rigid-ion Morse (force field) run on monoclinic Mg4Zn3O7 (space group C2/m, monoclinic), (100) surface plane, 9.5 Å thick layer finished: surface formation energy = 1.4 J m⁻²
DFT (PBE) run on orthorhombic platinum monogermanide, (001) surface plane, 9.1 Å thick layer finished: surface formation energy = 1.1 J m⁻²
SevenNet-l3i5 (machine-learned potential) run on orthorhombic lanthanum scandate, (001) surface plane, 5.6 Å thick layer finished: surface formation energy = 1.0 J m⁻²
EAM (force field) run on nickel, (001) surface plane, 13.9 Å thick layer finished: surface formation energy = 1.6 J m⁻²; vs observed: Ni (Fm-3m): mean surface energy 2.28 J/m² (solid-vapor surface)
DFT (PBEsol) run on C11b Cr2Al (space group I4/mmm), (110) surface, 4.1 Å film (remark: doubtful) finished: surface formation energy = 2.5 J m⁻²
r2SCAN meta-GGA run on tetragonal W2Mo (space group I4/mmm, tetragonal), (001) surface plane, 9.4 Å thick layer (remark: doubtful: it includes the strain energy of another functional's geometry) finished: surface formation energy = 4.3 J m⁻²
DFT (PBEsol) run on Ti3CN2 (space group P-3m1), (10-10) surface, 5.2 Å film finished: surface formation energy = 3.4 J m⁻²
r2SCAN meta-GGA run on rhombohedral BAlSb2 (space group R3m, rhombohedral), (11-20) surface plane, 6.1 Å thick layer finished: surface formation energy = 0.5 J m⁻²